Simulation summary

Crystal; Method; Remark; Δ_rE for separately adsorbed species [eV]
the reaction SiF* + H* → HF* + Si* on Ru(0001); RPBE//rev-vdW-DF2; not checked against measurements; 2.03